Calculated properties

charge-compensated Gd-doped tetragonal HfO$_{2}$ (P42/nmc) with Gd on 6.25% of cation sites and vacancies on 1.56% of O sites, fully relaxed, single Hf$_{30}$Gd$_{2}$O$_{63}$ SQS / HSE06 (remark: not checked against measurements; the tetragonal cell is distorted, and is tetragonal only on average; 4f levels left out) / computed band gap (counting any defect levels) 6.00 eV
Rh (Fm$\bar{3}$m), (110) biaxial tension, equal in-plane strains, zero out-of-plane normal stress / r2SCAN (remark: run without spin, though a magnetic state lies lower at the highest stress; past the first instability in r2SCAN) / strain normal to the plane (at 10% biaxial strain) -4.4 % / strain normal to the plane (at 12% biaxial strain) -5.1 % / strain normal to the plane (at 14% biaxial strain) -6.0 % / strain normal to the plane (at 16% biaxial strain) -7.0 % / strain normal to the plane (at 18% biaxial strain) -8.2 %
Mo (Im-3m), in tension along [100], other stresses relaxed / r2SCAN / stiffness of the softest long-wavelength acoustic wave (at 12.5% tensile strain) 10.4 GPa
amorphous InGaZnO4, In atom (neighbours O at 2.11, 2.12, 2.12, 2.20, 2.26 and 2.34 Å; nearest metal In at 3.16 Å; 4.02 Å from the defect) at an O vacancy holding two H (charge +1; as one H on metal and a hydroxyl; the missing O was bonded to 1 In and 2 Ga; nearest metals Ga at 2.0 Å, Ga at 2.2 Å, In at 2.3 Å, Zn at 2.9 Å and Zn at 3.0 Å) / r2SCAN (remark: not checked against measurements; a learned potential made the glass; it may ionize in a larger cell; this method's Ga and In couplings were 30 to 70% too small in two measured radicals; the isotropic part lacks core polarization; this form is never the stable one in HSE06) / isotropic ¹¹⁵In hyperfine coupling 162 MHz / principal ¹¹⁵In hyperfine value (smallest in size) 160 MHz / principal ¹¹⁵In hyperfine value (middle in size) 160 MHz / principal ¹¹⁵In hyperfine value (largest in size) 165 MHz
gaseous AlMe2Cl⁻, doublet, anion of: chlorodimethylaluminium (DMAC) / ωB97X-D3(BJ) / zero-point energy 1.945 eV
Mo3NiB3 (Cmcm), axes a < b < c / r2SCAN / lattice constant a 3.176 Å / lattice constant b 8.412 Å / lattice constant c 10.729 Å
W(CO)$_{6}$ on hydroxylated bixbyite Y$_{2}$O$_{3}$(111) with 3.1 bridging OH per nm², non-dissociative adsorption, θ = 0.52 nm⁻² / r²SCAN+rVV10 / deformation energy of the surface 1.22 eV / deformation energy of the adsorbate 1.88 eV / interaction energy of the deformed adsorbate and surface -4.73 eV / nonlocal dispersion term of the adsorption energy -0.52 eV
reaction Al(CH2CHCH2)(N(CH3)2)* → Al(N(CH3)2)* + CH2CHCH2* on Al/Ir-terminated IrAl(110) / RPBE//rev-vdW-DF2 / activation barrier from the adsorbed reactant 0.28 eV
Ga-doped wurtzite Al$_{0.83}$Sc$_{0.17}$N with Ga on 16.7% of cation sites, fully relaxed, single Al$_{32}$Sc$_{8}$Ga$_{8}$N$_{48}$ SQS / LDA / longitudinal sound speed along c at open circuit 9.09 km/s
amorphous indium gallium zinc oxide with an atomic ratio of In:Ga:Zn = 2:1:2, Ga atom (bonded to 4 O at 1.82 to 1.88 Å) (the higher in coupling of 2 such), no defects, quench #1 / r2SCAN (remark: such values missed their lab check; a learned potential made the glass) / quadrupole coupling C_Q of ⁷¹Ga -11.6 MHz / field-gradient asymmetry η 0.27
wurtzite AlN with Lu on 33.3% of the cation sites, (0001) film at -1% biaxial strain, one quasi-random Al32Lu16N48 cell / LDA (remark: not checked against measurements) / static permittivity perpendicular to c (at fixed strain) 9.54 / static permittivity along c (at fixed strain) 12.01
single Mo impurity atom in glassy SiOₓ with x = 1.5, q = +1, mean over supercells / r²SCAN+rVV10 on r²SCAN geometries (remark: not checked against measurements; the glass is a bond-switching model; an electronic state is unsure; a saddle is unconfirmed) / barrier to migrate 10 Å from its lowest site 1.97 eV
reaction WCl5(g) + 2 SiCl4(g) + 13/2 H2(g) → WSi2(s) + 13 HCl(g) / ωB97M-V with measured sublimation enthalpies and rev-vdW-DF2's formation energy of the solid (remark: this method missed its lab check) / reaction enthalpy at 298 K 4.88 eV
isolated Ir adatom at an Co-alloyed A-type step edge on Ir(111) (Co in alternate edge sites) / transition-state theory on PBEsol (remark: the same calculation in r2SCAN+rVV10 missed its lab check on barriers; the adatom is metastable, as it's lower once it enters or rearranges the surface; the added element's arrangement is assumed; the prefactor is assumed, and may be tenfold off) / rate per path of descending the step by exchange (25 °C) 1.5e+10 s⁻¹ / rate per path of descending the step by exchange (100 °C) 4.2e+10 s⁻¹
perovskite SrTiO3 with 1 Zr for Ti in 4 formula units, (110) film at +2% biaxial strain, space group P1, pseudocubic axes a ≤ b, single domain at 0 K and fixed strain / LDA (remark: the same calculation in r2SCAN+rVV10 missed its lab check; for one orientation of the dopants; seems to include a switch that may be irreversible; the cell is polar, so this may be a frozen ferroelectric's response; omits the quantum motion that keeps real SrTiO3 non-polar) / permittivity between fields of ±1 MV/cm (normal to the film) 183 / polarization induced by 1 MV/cm (normal to the film, in the stiffer sense) 15.90 μC/cm² / energy density stored at 1 MV/cm (normal to the film, in the stiffer sense) 4.86 J/cm³
elementary reaction C$_{2}$H$_{5}$* → CH$_{3}$* + CH$_{2}$* on the Sc–Si termination of ScSi(010) (indices for a cell with c < a < b) / RPBE//rev-vdW-DF2 (remark: not checked against measurements; the program warned about an electronic state) / reaction energy (each species adsorbed separately) 0.66 eV